We ran optB88-vdW//rev-vdW-DF2 on CuI(ads) → Cu(ads) + I(ads) on Al-terminated θ-CuAl$_2$(001) with 3.4 co-adsorbed CH$_3$CH(CH$_2$)CH$_3$ per nm² present beforehand (in-plane cell area 1.46 nm²) (remark: the same calculation in rev-vdW-DF2 missed its lab check on clean surfaces' barriers; the surface itself rearranges; DFT didn't follow the whole path) and found that its energy barrier for the surface reaction from the adsorbed initial state is 0.23 eV, its E$_{TS}$ − E(separately adsorbed products) is 0.61 eV, its apparent activation energy relative to the gas-phase reactant is -3.06 eV and its ΔE$_a$,app (covered − clean), with gas-phase reference states is -0.16 eV.
When the elementary step H$_2$* → 2H* on Ru(10$\bar{1}$5) in the presence of 2.4 acac* per nm² (1.69 nm² cell, acac: acetylacetonate) is calculated with optB88-vdW//rev-vdW-DF2 (remark: the same calculation in rev-vdW-DF2 missed its lab check on clean surfaces' barriers; it may split as it lands), the energy barrier for the surface reaction from the adsorbed initial state is 0.12 eV.
When CHCHCCHCHCHO(a) → CHCHCCHCHCO(a) + H(a) on the Rh(100) facet is calculated with optB88-vdW//rev-vdW-DF2 (remark: the same calculation in rev-vdW-DF2 missed its lab check), the energy barrier for the surface reaction from the adsorbed initial state is 0.24 eV.
When SiBr$_3$* → SiBr$_2$* + Br* on Si-terminated HfSi(210) (b < c < a) is calculated with rev-vdW-DF2 (remark: this method missed its lab check), the energy barrier for the surface reaction from the adsorbed initial state is 0.06 eV.
When *MoOI$_4$ → *MoI$_4$ + *O on Mo$_5$Si$_3$(110) (Si-terminated) is calculated with rev-vdW-DF2 (remark: this method missed its lab check; the barrier may be far too high, as the path may not begin at the reactant's lowest pose), the energy barrier for the surface reaction from the adsorbed initial state is 0.82 eV and the apparent activation energy relative to the gas-phase reactant is -3.76 eV.
When the reaction Ti(CH3)2Cp2* → Ti(CH2)(CH3)Cp2* + H* on Si-terminated C54-TiSi2(111) precovered with 8.8 Cl per nm² (in-plane cell area 1.82 nm²) is calculated with rev-vdW-DF2 (remark: this method missed its lab check on clean surfaces' barriers; the surface itself rearranges; the layer rearranges into a lower form than its reference; the barrier may be far too high, as the path may not begin at the reactant's lowest pose; counts from the reactant's rearranged layer; the top may be too high, as its layer is in a higher form than the reactant's; may include a further rebuilding of the surface; only an estimate, as no saddle converged), the energy barrier for the surface reaction from the adsorbed initial state is 3.02 eV.
We ran RPBE//rev-vdW-DF2 on CO release from adsorbed Ir(acac)(CO)$_2$, leaving Ir(acac)(CO)* and CO*, over Ir(211) at a precoverage of 7.7 NH per nm² (1.82 nm² cell, acac: acetylacetonate) (remark: it may split as it lands; the barrier may be far too high, as the path may not begin at the reactant's lowest pose; the surface itself rearranges; the layer rearranges into a higher form than its reference, and a lower one may exist; the reactant is unbound in this method, so this means little) and found that its energy barrier for the surface reaction from the adsorbed initial state is 0.66 eV.
We ran rev-vdW-DF2 on the reaction Co(Me-amd)2* → Co(CH3NC(CH3)NCH2)(Me-amd)* + H* on Co/Si-terminated CoSi(100) precovered with 20.5 Co per nm² (1.56 nm² cell, Me-amd: N,N'-dimethylacetamidinate) (remark: this method missed its lab check on clean surfaces' barriers) and found that its energy barrier for the surface reaction from the adsorbed initial state is 0.78 eV and its apparent activation energy relative to the gas-phase reactant is -4.63 eV.
We ran RPBE//rev-vdW-DF2 on the reaction Ti(N(CH3)2)2Cl2* → Ti(N(CH3)2)2Cl* + Cl* on Al-terminated Al3Ti(110) precovered with 5.0 C2H5 per nm² (in-plane cell area 1.4 nm²) (remark: only an estimate, as no saddle converged; the reactant is unbound in this method, so this means little) and found that its energy barrier for the surface reaction from the adsorbed initial state is 2.17 eV.
We ran optB88-vdW//rev-vdW-DF2 on Ni(PF$_3$)$_4$* → Ni(PF$_3$)$_3$* + PF$_3$* on the (111) face of NiSi, Ni/Si-terminated, with 3.9 I nm⁻² preadsorbed (in-plane cell area 1.54 nm²) (remark: the same calculation in rev-vdW-DF2 missed its lab check on clean surfaces' barriers) and found that its energy barrier for the surface reaction from the adsorbed initial state is 1.01 eV and its apparent activation energy relative to the gas-phase reactant is 0.22 eV.
When the reaction CO* → C* + O* on Si-terminated TaSi2(10-12) precovered with 15.7 Si per nm² (1.53 nm² cell) is calculated with rev-vdW-DF2 (remark: this method missed its lab check on clean surfaces' barriers; an adsorbed state may be short-lived; the layer has a lower arrangement that the search missed; the saddle has no imaginary mode on a rigid slab; the surface itself rearranges; the layer is metastable), the energy barrier for the surface reaction from the adsorbed initial state is 0.64 eV.
When *CH$_3$CH(CH$_3$)NCHCHNC(CH$_2$)CH$_3$ → *CH$_3$C(CH$_2$)NCHCHNC(CH$_3$)CH$_3$ + *H on NiAl(100) (Al-terminated) is calculated with optB88-vdW//rev-vdW-DF2 (remark: the same calculation in rev-vdW-DF2 missed its lab check), the energy barrier for the surface reaction from the adsorbed initial state is 0.58 eV and the apparent activation energy relative to the gas-phase reactant is -4.59 eV.
We ran rev-vdW-DF2 on the reaction TaH(NH2)Cp2* → Ta(NH2)Cp2* + H* on N-terminated ε-TaN(10-11) (remark: this method missed its lab check; an adsorbate's ring lies on the surface, and has nearly left its metal) and found that its energy barrier for the surface reaction from the adsorbed initial state is 0.86 eV.
We ran r²SCAN+rVV10//rev-vdW-DF2 on Cl elimination from adsorbed Si$_2$Cl$_6$ to adsorbed SiCl$_2$SiCl$_3$ on Si-terminated CoSi$_2$(111) carrying 3.4 Cp/nm² (in-plane cell area 1.49 nm²) (remark: the same calculation in rev-vdW-DF2 missed its lab check on clean surfaces' barriers; the surface itself rearranges; the search may have missed a lower arrangement of the layer; the barrier may be too low, as DFT didn't follow the whole path) and found that its energy barrier for the surface reaction from the adsorbed initial state is 1.42 eV and its apparent activation energy relative to the gas-phase reactant is 0.80 eV.
We ran r²SCAN+rVV10//rev-vdW-DF2 on the reaction Si2H6* → SiH3SiH2* + H* on Si-terminated PtSi(011) (axes b < a < c) precovered with 5.1 F per nm² (1.58 nm² cell) (remark: the same calculation in rev-vdW-DF2 missed its lab check on clean surfaces' barriers; it may split as it lands) and found that its energy barrier for the surface reaction from the adsorbed initial state is 0.38 eV.
We ran rev-vdW-DF2 on *AlI$_3$ → *AlI$_2$ + *I on Ni$_2$Al$_3$(10$\bar{1}$1) (Al-terminated) (remark: this method missed its lab check; it probably has a faster way to split) and found that its energy barrier for the surface reaction from the adsorbed initial state is 0.25 eV and its apparent activation energy relative to the gas-phase reactant is -2.67 eV.
We ran r²SCAN+rVV10//rev-vdW-DF2 on the reaction AlH3(N(CH3)3)* → AlH3* + N(CH3)3* on Al-terminated γ-TiAl(110) precovered with 7.3 Br per nm² (in-plane cell area 1.37 nm²) (remark: the same calculation in rev-vdW-DF2 missed its lab check on clean surfaces' barriers; the surface itself rearranges; the layer rearranges into a lower form than its reference; an adsorbed state may be short-lived; it may split as it lands; the layer has a lower arrangement that the search missed; the barrier may be too high, as the path starts above the reactants' lowest state; the saddle has no imaginary mode on a rigid slab; counts from the reactant's rearranged layer; the top may be too high, as its layer is in a higher form than the reactant's; may include a further rebuilding of the surface; the slab's lower magnetic state isn't used) and found that its energy barrier for the surface reaction from the adsorbed initial state is 1.25 eV.
When HfH(NH$_2$)F* → Hf(NH$_2$)F* + H* on Hf/N-terminated HfN(100) is calculated with RPBE//rev-vdW-DF2, the energy barrier for the surface reaction from the adsorbed initial state is 0.67 eV.
We ran rev-vdW-DF2 on the reaction SiBr* → Br* + Si* on Si-terminated ZrSi2(021) (axes c < a < b) (remark: this method missed its lab check) and found that its energy barrier for the surface reaction from the adsorbed initial state is 0.48 eV.
We ran optB88-vdW//rev-vdW-DF2 on the Ni(CH$_2$CHCH$_2$)$_2$* → Ni(CH$_2$CHCH$_2$)(CH$_2$CCH$_2$)* + H* step on Ni-terminated δ-Ni$_2$Si(100), indexed with b < a < c, at an I precoverage of 4.8 nm⁻² (in-plane cell area 1.05 nm²) (remark: the same calculation in rev-vdW-DF2 missed its lab check on clean surfaces' barriers; close to its periodic image, so may depend on the cell's size; the barrier may be too high, as the path starts above the reactants' lowest state; the layer rearranges into a higher form than its reference, and a lower one may exist) and found that its energy barrier for the surface reaction from the adsorbed initial state is 1.78 eV.
We ran rev-vdW-DF2 on HI* dissociation into H* and I* on C$_6$H$_6$-covered Mo(110) (C$_6$H$_6$ coverage 1.7 nm⁻²) (in-plane cell area 1.75 nm²) (remark: this method missed its lab check on clean surfaces' barriers) and found that its energy barrier for the surface reaction from the adsorbed initial state is 0.02 eV and its E$_{TS}$ − E(separately adsorbed products) is 2.52 eV.
We ran r²SCAN+rVV10//rev-vdW-DF2 on the Cu(C$_2$H$_5$)* → Cu(C$_2$H$_4$)* + H* step on the (001) face of Al/Cu-terminated η2-CuAl, indexed with b < c < a (remark: the same calculation in rev-vdW-DF2 missed its lab check; the barrier may be too low, as DFT didn't follow the whole path) and found that its energy barrier for the surface reaction from the adsorbed initial state is 0.91 eV.
We ran RPBE//rev-vdW-DF2 on surface-bound Si(CH$_3$)$_3$(N(C(CH$_3$)(NCH$_3$))(CH$_3$)) splitting into surface-bound Me-amd and Si(CH$_3$)$_3$ on Ni(111) (Me-amd: N,N'-dimethylacetamidinate) (remark: the reactant is unbound in this method, so this means little) and found that its energy barrier for the surface reaction from the adsorbed initial state is 1.04 eV.
When MoO(OH)Br$_2$* dissociating to MoOBr$_2$* + OH* on Mo/Si-terminated tetragonal MoSi$_2$ (110) is calculated with rev-vdW-DF2 (remark: this method missed its lab check), the energy barrier for the surface reaction from the adsorbed initial state is 0.69 eV.
When the reaction (CH3)3CNH2* → CH3C(CH2)(CH3)NH2* + H* on Pt(111) is calculated with rev-vdW-DF2 (remark: this method missed its lab check), the energy barrier for the surface reaction from the adsorbed initial state is 0.84 eV and the apparent activation energy relative to the gas-phase reactant is -0.72 eV.
When the Al–Cl scission step Al(C5H7O2)Cl* → Al(C5H7O2)* + Cl* (C5H7O2 = acetylacetonate) on Al/Ru-terminated RuAl(110) (acac: acetylacetonate) is calculated with r²SCAN+rVV10//rev-vdW-DF2 (remark: the same calculation in rev-vdW-DF2 missed its lab check; the slab's lower magnetic state isn't used), the energy barrier for the surface reaction from the adsorbed initial state is 0.65 eV.
We ran RPBE//rev-vdW-DF2 on the reaction NiCp(NO)* → Ni(cyclo[CCHCHCHCH])(NO)* + H* on Si-terminated NiSi2(111) precovered with 15.6 Ni per nm² (in-plane cell area 1.15 nm²) and found that its energy barrier for the surface reaction from the adsorbed initial state is 0.77 eV and its apparent activation energy relative to the gas-phase reactant is -0.09 eV.
When the decomposition of *CHNC to *CH and *CN over ScSi(010) terminated by both Sc and Si (lattice constants c < a < b) is calculated with rev-vdW-DF2 (remark: this method missed its lab check), the energy barrier for the surface reaction from the adsorbed initial state is 0.87 eV.
We ran rev-vdW-DF2 on SiH$_3$Cl* dissociation into SiH$_3$* and Cl* on Si-terminated NbSi$_2$(10$\bar{1}$2) with 6.5 preadsorbed Br atoms per nm² (in-plane cell area 1.53 nm²) (remark: this method missed its lab check on clean surfaces' barriers; the surface itself rearranges; only an estimate, as no saddle converged) and found that its energy barrier for the surface reaction from the adsorbed initial state is 0.94 eV, its E$_{TS}$ − E(separately adsorbed products) is 0.88 eV and its apparent activation energy relative to the gas-phase reactant is 0.66 eV.
We ran rev-vdW-DF2 on MoO$_2$Br$_2$* → MoOBr$_2$* + O* over Si-terminated Mo$_3$Si(110) in the presence of 3.7 N(CH$_3$)$_2$ per nm² (in-plane cell area 1.35 nm²) (remark: this method missed its lab check on clean surfaces' barriers; the layer rearranges into a higher form than its reference, and a lower one may exist; the search may have missed a lower arrangement of the layer) and found that its energy barrier for the surface reaction from the adsorbed initial state is 0.58 eV, its apparent activation energy relative to the gas-phase reactant is -2.05 eV and its ΔE$_a$,app (covered − clean), with gas-phase reference states is 0.56 eV.
We ran RPBE//rev-vdW-DF2 on the reaction CH3CHCH2* → CH2CHCH2* + H* on N/Ti-terminated TiN(100) (remark: the reactant is unbound in this method, so this means little) and found that its energy barrier for the surface reaction from the adsorbed initial state is 1.27 eV.